DFT results

crystal	space group	system	theory	remark	result
AlHf2Pt2Sb	I-42d	conduction electrons	r2SCAN with spin–orbit coupling	The undoped crystal's own electrons and holes change the coefficient by 10 μV/K or more up to 10¹⁸ per cm³ at 900 K, and the second set's often at heavier doping and lower temperature too. Those values hang on the gap, and on giving electrons and holes the same relaxation time. HSE06 gives these bands a gap of 1.24 eV	300 K Seebeck coefficient when doped to 1e+18 carriers per cubic centimeter -499 μV/K; 300 K Seebeck coefficient when doped to 1e+19 carriers per cubic centimeter -308 μV/K; 300 K Seebeck coefficient when doped to 1e+20 carriers per cubic centimeter -161 μV/K; 300 K Seebeck coefficient when doped to 1e+21 carriers per cubic centimeter -55 μV/K
CdBeTe2	Pmn21	electrons	r2SCAN with spin–orbit coupling	-	maximum power factor divided by relaxation time at 300 K with a Seebeck coefficient magnitude of at least 100 μV/K 4.2 ×10¹⁰ W/(m K² s); maximum power factor divided by relaxation time at 600 K with a Seebeck coefficient magnitude of at least 100 μV/K 29 ×10¹⁰ W/(m K² s)
F6TiV	Fm-3m	-	r2SCAN+U	-	net magnetization 0.4 μ_B/atom
Li8O6Pu	R-3	-	DFT-r2SCAN	-	one-dimensional r.m.s. amplitude of vibration of lithium atoms at 298 K 0.114 Å; one-dimensional r.m.s. amplitude of vibration of plutonium atoms at 298 K 0.062 Å; one-dimensional r.m.s. amplitude of vibration of oxygen atoms at 298 K 0.087 Å
Al2MnS3Se	P1	-	DFT-r2SCAN	-	mean vibrational wavenumber of the Mn sublattice 160 cm-1; mean vibrational wavenumber of the Al sublattice 325 cm-1; mean vibrational wavenumber of the Se sublattice 149 cm-1; mean vibrational wavenumber of the S sublattice 254 cm-1
NaPt2Se3	P63mc	-	DFT-r2SCAN	without LO-TO splitting	top zone-centre optical mode 227 cm-1
CrMgO4	Cmcm	-	DFT-r2SCAN	-	percent a-axis strain at 1% volumetric strain 0.10; percent change in lattice parameter b per 1% change in volume 0.40; relative change in cell parameter c (%) for a relative volume change of 1% 0.50
YCuMgTe3	P21/m	holes	HSE06 with spin–orbit coupling	-	600 K Seebeck coefficient when doped to 1e+18 carriers per cubic centimeter 511 μV/K; 600 K Seebeck coefficient when doped to 1e+19 carriers per cubic centimeter 316 μV/K; 600 K Seebeck coefficient when doped to 1e+20 carriers per cubic centimeter 143 μV/K; 600 K Seebeck coefficient when doped to 1e+21 carriers per cubic centimeter 34 μV/K
CrSeS	P63mc	-	r2SCAN+rVV10	-	net magnetization 0.0 μ_B/atom
BaMo2O4(PO4)2	P21/c	at 600 K	DFT-r2SCAN	-	lattice thermal conductivity (κ_l) along [100] 1.9 W/(m·K); κ_L,b 1.1 W/(m·K); lattice thermal conductivity along the c axis 1.1 W/(m·K)
MnMoSe4	P-6m2	at 600 K	r2SCAN+rVV10	-	lattice thermal conductivity κ_L 14 W/(m·K); isotopically pure lattice thermal conductivity 14 W/(m·K); phonon thermal conductivity for a grain size of 100 nm 7.8 W/(m·K); lattice thermal diffusivity 6.9 mm²/s; isochoric heat capacity per unit volume 1.96 MJ/(m³ K); anharmonic linewidth/frequency (heat-capacity-weighted, %) 1.1
F8Ge2Zr	C2/m	free holes	r2SCAN with spin–orbit coupling	-	(PF/τ)_max (300 K) 19 ×10¹⁰ W/(m K² s); (PF/τ)_max (600 K) 28 ×10¹⁰ W/(m K² s); (PF/τ)_max (900 K) 28 ×10¹⁰ W/(m K² s)
TiW7	Im-3m	-	PBEsol with spin–orbit coupling	-	plasma energy ħω_p 5.5 eV; rms electron speed at E_F 0.71 ×10⁶ m/s; electron–phonon coupling-weighted log-average phonon energy ħω_log 20 meV; ħω̄_2 22 meV; Eliashberg function moment 2∫ω α²F(ω) dω 85 meV²; phonon energy at 50% of the integrated e-ph coupling strength λ 20 meV
Cl4Ta	C2/m	free holes	r2SCAN with spin–orbit coupling	The undoped crystal's own electrons and holes change the coefficient by 10 μV/K or more up to 10¹⁹ per cm³ at 900 K, and the second set's often at heavier doping and lower temperature too. Those values, of which some even have their sign reversed, hang on the gap, and on giving electrons and holes the same relaxation time. r2SCAN usually makes a gap too narrow. HSE06 gives these bands a gap of 2.09 eV; The holes are so heavy that they may hop rather than move in bands, which the calculation assumes	900 K Seebeck coefficient when doped to 1e+18 carriers per cubic centimeter -659 μV/K; 900 K Seebeck coefficient when doped to 1e+19 carriers per cubic centimeter 478 μV/K; 900 K Seebeck coefficient when doped to 1e+20 carriers per cubic centimeter 379 μV/K; 900 K Seebeck coefficient when doped to 1e+21 carriers per cubic centimeter 171 μV/K
AgGaSnS4	I-4	-	r2SCAN+rVV10 and r2SCAN	-	longitudinal piezoelectric e constant maximised over direction 0.30 C/m2; highest longitudinal piezoelectric charge constant d 6.4 pC/N; maximum shear piezoelectric coefficient d 13.4 pC/N; absolute value of the hydrostatic piezoelectric charge coefficient 0.0 pC/N; highest longitudinal piezoelectric coefficient g 76.9 mV m/N; (k_t²)_max 1.6 %
FeLaO4Sr	I4mm	-	r2SCAN+U	without LO-TO splitting	top zone-centre optical mode 627 cm-1